Computed values

Task: estimate the AM05 result for hexagonal dilithium peroxide.
Answer: reciprocal of the direction-averaged inverse hole effective mass 3.009 m_0

Task: estimate the r²SCAN result for Ge1 O8 Si1 Ti2 [I-4m2].
Answer: reciprocal of the direction-averaged inverse hole effective mass 1.954 m_0 and median of the optical transition energies 6.234 eV